Computed values

Task: estimate the rev-vdW-DF2 result for the band of the antisymmetric Si-O stretch of O bonded to two Si (one mode per cell) at the reacting site after the step O-H* + SiH3(NiPr2) → O-SiH3* + HNiPr2 on α-cristobalite SiO2(101) surface with 4.9 single silanol groups per nm² (1.6 nm² per periodic cell) (remark: such values missed their lab check in r2SCAN+rVV10; another conformer than in r2SCAN+rVV10; the product may have lower forms).
Answer: harmonic wavenumber 1088 cm-1

Task: estimate the PBEsol result for the band of the antisymmetric Mo-C stretch of CH2 bonded to three Mo (one mode per cell) at the reacting site after the step Me* → CH2* + H* (earlier: Me is adsorbed alone) on bare (110)-oriented Mo (1.1 nm² per periodic cell) (remark: such values missed their lab check in r2SCAN+rVV10; the product may have lower forms).
Answer: harmonic wavenumber 386 cm-1

Q: What does PBEsol give for the band of the C-H stretch of CH bonded to two C and Ru (the higher in wavenumber of 2 such; 7 modes per cell) at the reacting site after the step Ru(EtCp)2 → C14H17Ru* + H* (Ru(EtCp)2 dissociates at a C-H bond of an ethyl's CH3) on Ir(111) covered by a quarter monolayer of fcc-hollow O in a (2×2) structure (1.0 nm² per periodic cell) (remark: such values missed their lab check in r2SCAN+rVV10; the product may have lower forms)?
A: The harmonic wavenumber (intensity-weighted mean) is 3148 cm-1.

Q: What does r²SCAN give for a defect pair of a Fe substitutional on Ga and a Si substitutional on Ga in hexagonal gallium mononitride (charge 0, C1 symmetry, local vibrational mode: the 2nd highest of 8, mainly a stretch of N-Si) (remark: may lie within the host's longitudinal optical band)?
A: The harmonic wavenumber is 768 cm-1, the harmonic wavenumber (³⁰Si in place of ²⁸Si at the defect's Si) is 762 cm-1 and the harmonic wavenumber (¹⁵N in place of ¹⁴N at an N 1.79 Å from the defect's Si) is 753 cm-1.

Task: estimate the RPBE at r2SCAN's lattice result for a defect pair of a C substitutional on Al and a Si substitutional on Al in α-aluminum(III) oxide (R-3c, No. 167) (charge -1, C1 symmetry, local vibrational mode: the 2nd highest of 5) (remark: its lab check passed, but had no case like this).
Answer: harmonic wavenumber 1044 cm-1

Q: What does r2SCAN+rVV10 give for the band of the C-H stretch of CH3 bonded to N (the higher in wavenumber of 2 such; one mode per cell) at the reacting site after the step SiMe2(NMe2)2 → SiMe2(NMe2)* + NMe2* on bare monoclinic HfO2(-111) (1.3 nm² cell) (remark: such values missed their lab check in r2SCAN+rVV10; the product may have lower forms)?
A: The harmonic wavenumber is 3144 cm-1, the anharmonic wavenumber (Morse estimate) is 3003 cm-1 and the harmonic wavenumber with D in place of H is 2320 cm-1.

Task: estimate the r2SCAN+rVV10 result for the band of the antisymmetric C-H stretch of CH3 bonded to N (mixed with the C-H stretch of CH3 bonded to N; the 2nd highest in wavenumber of 3 such; 7 modes per cell) at the reacting site after the step Hf(NMe2)4 → Hf(NMe2)3* + NMe2* on bare AlN(10-10) (0.9 nm² cell) (remark: the product may have lower forms).
Answer: harmonic wavenumber (intensity-weighted mean) 2997 cm-1, anharmonic wavenumber (Morse estimate) 2866 cm-1 and harmonic wavenumber with D in place of H 2220 cm-1

Q: What does rev-vdW-DF2 give for the band of the rock of CH3 bonded to Ge (2 modes per cell) at the reacting site before the step CH3* + H* → CH4(g) (at two bonded surface atoms (Ge-CH3 and Ge-H)) on otherwise H-terminated Si(110) (1.3 nm² per periodic cell)?
A: The harmonic wavenumber (intensity-weighted mean) is 770 cm-1.

Task: estimate the r2SCAN+rVV10 result for a gain peak (mostly the C-C stretch of CH bonded to two C and Ru; the 2nd highest in wavenumber of 3 such) in the infrared difference spectrum (after less before, reacting groups only, field normal to the surface, 20 cm-1 line width) of the step RuCp2 → C10H9Ru* + H* (RuCp2 dissociates at a C-H bond of a ring) on bare (0001)-oriented Ru (1.0 nm² per periodic cell) (remark: such values missed their lab check in r2SCAN+rVV10; the product may have lower forms).
Answer: harmonic wavenumber 1124 cm-1

Q: What does r²SCAN give for a defect pair of a N substitutional on P and an O substitutional on P in 3C-gallium monophosphide (charge -1, C1 symmetry, local vibrational mode: the 2nd highest of 5) (remark: the cell may be too small)?
A: The harmonic wavenumber is 517 cm-1, the harmonic wavenumber (64-site cell, one k-point) is 525 cm-1 and the harmonic wavenumber (¹⁸O in place of ¹⁶O at the defect's O) is 490 cm-1.

Task: estimate the r2SCAN+rVV10 result for a gain peak (mostly the bend of OH bonded to Si) in the infrared difference spectrum (after less before, reacting groups only, field normal to the surface, 20 cm-1 line width) of the step O-Si(SiCl3)Cl2* + H2O → O-Si(SiCl3)Cl(OH)* + HCl (earlier: Si2Cl6 binds at O-H and loses Cl as HCl; SiCl3 = trichlorosilyl) on amorphous InGaZnO4 with 6.9 OH per nm² (1.2 nm² cell) (remark: such values missed their lab check in r2SCAN+rVV10; one small patch, and a learned potential made the glass; the product may have lower forms).
Answer: harmonic wavenumber 1156 cm-1

Q: What does PBEsol give for the band of the bend of GeH bonded to three Ge (2 modes per cell) beside the reacting site before the step SiH3CH3(g) → SiH2CH3* + H* (at two bonded surface atoms (bare Ge and bare Ge)) on otherwise H-terminated Ge(110) (1.4 nm² per periodic cell)?
A: The harmonic wavenumber (intensity-weighted mean) is 546 cm-1.

Q: What does r2SCAN+rVV10 give for a gain peak (mostly the antisymmetric N-H stretch of hydrogen-bonded NH2 bonded to Si) in the infrared difference spectrum (after less before, reacting groups only, field normal to the surface, 20 cm-1 line width) of the step N-H* + Ru(EtCp)(dmpd) → N-Ru(EtCp)* + Hdmpd (dmpd = 2,4-dimethylpentadienyl) on β-Si3N4(0001) covered with NH2 (6.0 nm⁻²) and NH (6.0 nm⁻²) (1.5 nm² per periodic cell) (remark: such values missed their lab check in r2SCAN+rVV10; the product may have lower forms)?
A: The harmonic wavenumber is 3561 cm-1.

Q: What does r²SCAN give for a defect pair of Si on the Hf site and a missing Hf atom in zircon-type hafnium(IV) silicate (charge -4, C2 symmetry, local vibrational mode: the 3rd highest of 3 found about its light atoms, in a phonon gap) (remark: its lab check passed, but had no case like this)?
A: The harmonic wavenumber is 742 cm-1 and the harmonic wavenumber (³⁰Si in place of ²⁸Si at the defect's Si) is 735 cm-1.

Task: estimate the r²SCAN result for a defect pair of Si on the C site and a vanadium substitutional on Si in 4H-carborundum (P6_3mc, No. 186) (4H polytype, charge +3, Cs symmetry, local vibrational mode: the 2nd highest of 4, mostly of atoms other than the defect's Si, in a phonon gap) (remark: its lab check passed, but had no case like this).
Answer: harmonic wavenumber 695 cm-1

Q: What does RPBE at r2SCAN's lattice give for a defect pair of a C interstitial and a C interstitial in carbon (C) (Fd-3m, No. 227) (charge 0, C1 symmetry, local vibrational mode: the highest of 5 found about its light atoms) (remark: the defect has a further local mode, which wasn't calculated)?
A: The harmonic wavenumber is 1963 cm-1.

Task: estimate the HSE06 at r2SCAN's lattice result for Be on Ga's site next to S on As's site in zinc-blende GaAs (F-43m) (charge 0, C3v symmetry, local vibrational mode: the highest of 2, 2-fold degenerate).
Answer: harmonic wavenumber (64-site cell, one k-point) 487 cm-1

Task: estimate the rev-vdW-DF2 result for the band of the symmetric N-C stretch of CH3 bonded to N (one mode per cell) at the reacting site after the step SiMe3(NMe2) → SiMe3* + NMe2* on ZrO2(-111) (monoclinic, clean surface) (1.3 nm² per periodic cell) (remark: such values missed their lab check in r2SCAN+rVV10; the product may have lower forms).
Answer: harmonic wavenumber 859 cm-1

Task: estimate the RPBE at r2SCAN's lattice result for interstitial O next to interstitial O in zinc-blende SiGe (F-43m) (an ordered alloy, charge 0, Cs symmetry, local vibrational mode: the highest of 7, mainly a stretch of Si-O).
Answer: harmonic wavenumber (64-site cell, one k-point) 920 cm-1